Simulation summary

Formula  Functional  Remark  Result  experimental value
I4/mmm TiAl3(101) on I-42d CuGaTe2(110)  r2SCAN+rVV10 with HSE06 band edges  this method failed a lab check: a barrier's change between two metals on one substrate  Φ_Bn 0.575 eV; Φ_Bp 0.625 eV  -
rock-salt NbN (100)/tetragonal ZnGa2Te4 (001) Schottky contact  r2SCAN+rVV10 with HSE06 band edges  this method failed a lab check: a barrier's change between two metals on one substrate  Φ_Bn 0.718 eV; Φ_Bp 0.821 eV  -
Pm-3m BaMoO3(100) on I4/mmm SrO2(001)  r2SCAN+rVV10 with HSE06 band edges  this method failed a lab check: a barrier's change between two metals on one substrate  Φ_Bn 3.66 eV; Φ_Bp 1.05 eV  -
P-6m2 NbN(10-10) on P21/m TiS3(001)  r2SCAN+rVV10 with HSE06 band edges  this method failed a lab check: a barrier's change between two metals on one substrate  Φ_Bn 0.521 eV; Φ_Bp 0.566 eV  -
P6/mmm LaZn5(10-10) on P-31m BaSb2O6(10-12)  r2SCAN+rVV10 with HSE06 band edges  this method failed a lab check: a barrier's change between two metals on one substrate  Φ_Bn 0.154 eV; Φ_Bp 4.71 eV  -
ML SnO contacted by Pt3Sn (111)  r2SCAN+rVV10 with HSE06 band edges  this method failed a lab check: a barrier's change between two contacts, against spectra  Φ_Bn 1.52 eV; Φ_Bp 2.47 eV  -
rhombohedral PtTe (0001)/cubic GaAs (110) Schottky contact, coincidence cell 3  r2SCAN+rVV10 with HSE06 band edges  this method failed a lab check: a barrier's change between two metals on one substrate  Φ_Bn 0.855 eV; Φ_Bp 0.451 eV  -
hexagonal Pt2B (0001)/cubic ZnSe (111)A Schottky contact  r2SCAN+rVV10 with HSE06 band edges  this method failed a lab check: a barrier's change between two metals on one substrate  Φ_Bn 1.55 eV; Φ_Bp 0.794 eV  -
polar orthorhombic hafnia-type ZrO2 (100)–Ni (111) interface  r2SCAN+rVV10 with HSE06 band edges  -  Φ_Bn 1.56 eV  Ni on ZrO2: Schottky barrier for electrons 3.2 eV (ALD film on (100) Si, internal photoemission)
cubic SrTl (110)/β-ZrMo2O8 (001) Schottky contact  r2SCAN+rVV10 with HSE06 band edges  this method failed a lab check: a barrier's change between two metals on one substrate  Φ_Bn 0.489 eV; Φ_Bp 3.84 eV  -
3C-Ag (111)/rhombohedral RhF3 (0001) Schottky contact, coincidence cell 2  r2SCAN+rVV10 with HSE06 band edges  this method failed a lab check: a barrier's change between two metals on one substrate  Φ_Bn 1.79 eV; Φ_Bp 1.41 eV  -
α-Co2Si (001)/orthorhombic Sr2SnS4 (010) Schottky contact  r2SCAN+rVV10 with HSE06 band edges  this method failed a lab check: a barrier's change between two metals on one substrate  Φ_Bn 1.95 eV; Φ_Bp 1.64 eV  -